AM05 run on Cd1 Pd1 Si1 (space group Fmmm) finished: electronic DOS in a window of about ±0.2 eV centered on the Fermi energy = 0.334 states/eV per atom